Be2CaN2 [I4/mcm], gap: HSE06, wavelength: 589, thickness: 500; r2SCAN with independent particles and HSE06's gap, where absorption reaches 1 per μm (remark: by direct transitions alone, 0.82 eV above the indirect gap); photon energy at α = 1 × 10⁴ cm⁻¹ 4.50 eV
GdMgGaO4 [Pnma]; HSE06; calculated band gap 5.3 eV
anti-bixbyite calcium nitride; HSE06; calculated band gap 2.0 eV; vs expt.: band gap = 1.55 eV (α, anti-bixbyite)
chalcopyrite cadmium tin phosphide [I-42d]; Boltzmann equation in r2SCAN+rVV10; off-diagonal share of the lattice thermal conductivity at 300 K from r2SCAN Boltzmann transport 0.61 %; anisotropy factor κ_lat(max)/κ_lat(min) at T = 300 K from the BTE with the r2SCAN meta-GGA 1.01; lattice thermal conductivity along the least conductive direction at 300 K (BTE, r2SCAN) 16.68 W/m-K; r2SCAN Boltzmann-equation mean phonon linewidth relative to frequency at 300 K 0.48 %; mean κ_lat at T = 300 K obtained by solving the phonon Boltzmann equation with r2SCAN force constants 16.71 W/m-K; average lattice thermal conductivity at 300 K for a grain size of 20 nm (r2SCAN+rVV10) 2.59 W/m-K; vs expt.: thermal conductivity = 14 W/(m K) (chalcopyrite, 300 K)
Al5AgSe8 [P-42m]; HSE06; κL along a at 300 K (HSE06, BTE) 3.69 W/m-K; κL along b at 300 K (BTE, HSE06) 3.69 W/m-K; lattice thermal conductivity along the c axis at 300 K (BTE, HSE06) 1.19 W/m-K; phonon MFP at 50% of cumulative κL at 300 K from the HSE06 Boltzmann transport equation 40.5 nm; average lattice thermal conductivity without isotope scattering at 300 K from the Boltzmann transport equation using HSE06 2.90 W/m-K; proportion of heat-carrying phonon scattering due to 4-phonon interactions at 300 K (Peierls-Boltzmann equation, HSE06 hybrid functional) 16.4 %
V6CuO15 [P1]; r2SCAN+U, Reuss's bound at 300 K; bulk modulus at 300 K (Reuss average, r2SCAN+U) 78.6 GPa
Sr2Bi4Ti5O18 [P1]; r2SCAN+rVV10; magnetic moment 0.0 μB per atom
Bi3Tl3Ho10 [P-62m]; r2SCAN+rVV10; plasma frequency anisotropy ωp,mid/ωp,max along the principal axes 1; total solar absorptance of a smooth, flat surface 51 %; visible light transmission (VLT) at 200 nm film thickness 0.00 %; localised surface plasmon Q factor (−ε1/ε2) for 555 nm light 0.00; R at 555 nm 48 %; difference in reflectivity between polarization directions at a wavelength of 555 nm 0 points
ordered ZnSe0.5S0.5 [P-4m2]; strained cells' levels (r2SCAN, without spin-orbit coupling); hole deformation potential 2.2 eV
Nb3AsTe3 [P63/m]; first-order quasi-harmonic phonons in HSE06 (with r2SCAN's k-mesh correction); quasi-harmonic atomic volume at 300 K (HSE06) 23.98 A^3/atom; degree of cancellation of the positive part of the thermal expansion by negative-γ phonon modes at 300 K with the HSE06 hybrid functional 0.00 %
VNiTe2 [P-3m1]; r²SCAN (remark: the magnetic order is undecided); max. atomic moment 2.43 μ_B; volume magnetization μ0M 0.00 T; unsigned degree of spin polarisation at EF 0.00 %
BeCdS2 [I-42d]; HSEsol; heat of formation -1.0 eV atom⁻¹
Cd3AsI2Cl [Pm]; HSE06; calculated band gap 1.7 eV
HgCuSI [Pna21]; an optimally tuned hybrid (PBE-based, with a spin-orbit correction); calculated lowest direct band gap minus fundamental band gap from the optimally tuned hybrid 0.00 eV
Ba2La2O5 [Pnma]; HSE06; electron Fermi-surface complexity factor calculated with the HSE06 hybrid functional 1; minimum eigenvalue of the electron effective mass tensor at the HSE06 level 0.51 m_e; HSE06 conduction-band effective mass in the heavy-mass direction 0.58 m_e; smallest HSE06 direct gap between the first and second conduction bands near the band edge 0.24 eV; assured electron complexity factor (HSE06) 1; assured electron density-of-states effective mass (HSE06) 0.52 m_e
Ba4PdO6 [R-3c]; phonons at Γ and the response to a field (r2SCAN); total (electronic + ionic) dielectric constant passed to AMSET 18.3; polar phonon effective energy ħω_eff 41 meV